{"compound": "Sr2PF", "space_group": "Pmmn, orthorhombic", "method": "r2SCAN meta-GGA", "computed band gap [eV]": 1.27}
{"compound": "InGa7O12", "space_group": "P-1", "method": "r2SCANh", "bandgap calculated with spin–orbit coupling (SOC) [eV]": 3.78, "theoretical density [g/cm^3]": 6.091, "energy relative to competing phases [meV atom⁻¹]": 7}
{"compound": "La2InGe2 (211) surface", "space_group": "P4/mbm, tetragonal", "method": "r2SCAN meta-GGA", "electron work function [eV]": 3.40}
{"compound": "Rb2S5 (rubidium pentasulfide)", "space_group": "P212121, orthorhombic", "method": "diffusion Monte Carlo on cohesion (with LDA's fixed nodes)", "cohesive energy E_coh from diffusion quantum Monte Carlo [eV per atom]": 2.99}
{"compound": "Hf4CoAg", "space_group": "F-43m, cubic", "system": "double counting: fixed, bands: r2scan, kelvin: 600", "method": "r2SCAN+DMFT at 600 K with a fixed double counting", "magnetic-ion contribution to the states at the poorer edge of the DMFT gap (0 if there is no gap or a wide band sets it) [%]": 0.00}
{"compound": "Ba4Zr3O10", "space_group": "I4/mmm, tetragonal", "method": "HSE06 hybrid DFT", "computed band gap [eV]": 4.69}
{"compound": "ErInO3", "space_group": "P63cm, hexagonal", "method": "HSE06 hybrid DFT", "formation energy per atom [eV per atom]": -2.70}
{"compound": "cubic antiperovskite Ba3AsN", "method": "r2SCAN meta-GGA", "bulk modulus K [GPa]": 43}
{"compound": "RbNaS (001) surface", "space_group": "P4/nmm, tetragonal", "method": "r2SCAN meta-GGA", "ionization potential [eV]": 2.92}
{"compound": "Cs2SiH6", "space_group": "Fm-3m", "method": "the RPA on a reaction (on r2SCAN's orbitals, with some energies from r2SCAN)", "remark": "with the correction of another form of a product", "mean ΔE_RPA for complete H2 loss [eV per molecule]": 0.72}
{"compound": "SrCa4O5", "space_group": "R-3m, rhombohedral", "method": "r2SCAN meta-GGA", "magnetic moment [μB/atom]": 0.00}
{"compound": "V6Mo5Ir", "space_group": "Immm", "method": "PBEsol+DMFT at 600 K with a fixed double counting", "magnetic-ion contribution to the states at the poorer edge of the DMFT gap (0 if there is no gap or a wide band sets it) [%]": 0.00}